Simulation summary

freestanding 1T-ZrSe2 monolayer with one Se vacancy was studied in rev-vdW-DF2 (remark: a shallow level, mostly set by the cell's size; depends on the cell's size; such values missed their lab check), where its (2+/+) double donor level above the valence band equals 0.06 eV, its (2+/+) double donor level below the conduction band equals 0.40 eV, its vacuum-referenced (+2/+1) charge transition level equals -5.70 eV, its (+/0) donor level above the valence band equals 0.31 eV, its (+/0) donor level below the conduction band equals 0.15 eV and its vacuum-referenced (+1/0) charge transition level equals -5.45 eV. Within DFT-HSE06, the Ag_i defect in ordered In0.125Al0.875N (Cm) (alloy with ordered site occupancies) (remark: a lower state may be missing; less sure for a partly filled d or f shell; a charge may not be stable; the host's gap may be too narrow; this method missed its lab check) is found to have a (2+/+) double donor level above the valence band of 0.28 eV, a (2+/+) double donor level below the conduction band of 4.27 eV, a (+/-) transition level above the valence band of 4.47 eV and a (+/-) transition level below the conduction band of 0.08 eV. Hf on Si's site in beta-Si3N4 (P63/m) was studied in DFT-HSE06 (remark: spin-orbit coupling matters here, and is left out; less sure for a partly filled d or f shell; a charge may not be stable; the carriers may be the host's own; the host's gap may be too narrow), where its (2-/4-) transition level above the valence band equals 5.53 eV and its (2-/4-) transition level below the conduction band equals 0.24 eV. Within DD-r2SCAN, the (O_C–V_C) defect complex in beta-silicon carbide (minimum-energy configuration at every charge state) (remark: not checked against measurements) is found to have a (2+/+) double donor level above the valence band of 1.45 eV, a shift per unit pressure of the (+2/+1) defect level measured from the valence band edge, ET − EV of -3 meV/GPa and a pressure coefficient of the (+2/+1) transition level relative to the conduction band, as depth below the CBM of 1 meV/GPa. Within r2SCAN with HSE06 band edges, the Na_Si defect in ordered Ge0.25Si0.75 (P-4m2) (at the 2g position of the ordered alloy, a site surrounded by 2 Si and 2 Ge atoms at 2.38 Å on average) (remark: a charge may not be stable; this method missed its lab check) is found to have a (0/2-) transition level above the valence band of 0.92 eV and a (0/2-) transition level below the conduction band of 0.00 eV. N_S defect in a free-standing 1T-HfS2 monolayer was studied in r2SCAN+rVV10 (remark: depends on the cell's size; such values missed their lab check), where its (+/0) donor level above the valence band equals -0.71 eV, its (+/0) donor level below the conduction band equals 2.33 eV and its vacuum-referenced (+1/0) charge transition level equals -7.42 eV. Within DFT-HSE06, the As_Hf defect in m-hafnium oxide (minimum-energy configuration at every charge state) (remark: not checked against measurements) is found to have a (+/-) transition level above the valence band of 2.33 eV, a shift per unit pressure of the (+1/-1) defect level measured from the valence band edge, ET − EV of 32 meV/GPa and a pressure coefficient of the (+1/-1) transition level relative to the conduction band, as depth below the CBM of -32 meV/GPa. Within DD-RSH-CAM, the Ni_i defect in zinc-blende gallium arsenide (remark: a lower state may be missing; spin-orbit coupling matters here, and is left out; less sure for a partly filled d or f shell; this method missed its lab check) is found to have a (2+/+) double donor level above the valence band of 0.33 eV and a (2+/+) double donor level below the conduction band of 1.24 eV. Within DD-PBE0 on r2SCAN geometries, an additional aluminum atom in the amorphous Al2SiO5 matrix (averaged over cells with only the lowest-energy site of each counted) (remark: not checked against measurements; a learned potential made the glass; a charge between them is left out, as it didn't stay on the guest) is found to have a (3+/+) transition level above the valence band of 4.97 eV. Within DFT-HSE06, Re on Mo's site in free-standing monolayer 2H-MoS2 (remark: such values missed their lab check) is found to have a (0/-) acceptor level above the valence band of 2.39 eV, a (0/-) acceptor level below the conduction band of -0.17 eV and a vacuum-referenced (0/-1) charge transition level of -3.98 eV. The Na_Y defect in YAG (YAG) was studied in DD-RSH-CAM (remark: the host's gap may be too wide), where its (2+/0) transition level above the valence band equals 1.74 eV, its (2+/0) transition level below the conduction band equals 6.35 eV, its (0/-) acceptor level above the valence band equals 2.51 eV, its (0/-) acceptor level below the conduction band equals 5.58 eV, its (-/2-) double acceptor level above the valence band equals 2.78 eV and its (-/2-) double acceptor level below the conduction band equals 5.30 eV. The Au_Al defect in CuAu-ordered Ga0.5Al0.5As (alloy with ordered site occupancies) was studied in G0W0 from r2SCAN + r2SCAN relaxation energies (remark: spin-orbit coupling matters here, and is left out; less sure for a partly filled d or f shell; not converged with the cell's size; not checked against measurements), where its (-/2-) double acceptor level above the valence band equals 1.10 eV.